First-principles data

When ZrBr (R-3m) (r2SCAN structure) is calculated with r2SCAN (remark: without dispersion, so weakly bound layers or chains may lie too far apart; its Fermi surface is small, so slight doping could change this greatly; it has a gap, or nearly one, in some functional, so may be no metal), the average Fermi velocity is 1.67 ×10⁵ m/s.

When an O atom (bonded to 1 In, 1 Ga and 2 Zn at 1.82 to 2.47 Å) in low-density a-InGaZnO₄ model with ρ = 5.53 g·cm⁻³ (pristine, quenched model 1) is calculated with LAK on r2SCAN geometries (remark: such values missed their lab check; a learned potential made the glass; the sign means little, as η is near 1), the ¹⁷O quadrupolar coupling constant C_Q is -2.45 MHz.

When cubic PtCu₃ (Pm-3m, #221) (grain-boundary-free, perfectly rough surfaces (p = 0), orientationally averaged) is calculated with PBEsol + a Boltzmann size-effect model (remark: not checked against measurements; its bulk resistivity comes from a calculation that missed its lab check), the thin-film resistivity at 295 K and 5 nm thickness is 11.2 μΩ cm, the thin-film resistivity at 295 K and 10 nm thickness is 7.60 μΩ cm, the thin-film resistivity at 295 K and 20 nm thickness is 5.55 μΩ cm and the thin-film resistivity at 295 K and 50 nm thickness is 4.20 μΩ cm.

We ran r2SCAN-D4//ωB97X-D3(BJ) on gas-phase abstraction from ZnCl₂ by SiCl₃ to form ZnCl and SiCl₄ and found that its ΔHr(T = 298 K) is -21.7 kJ/mol.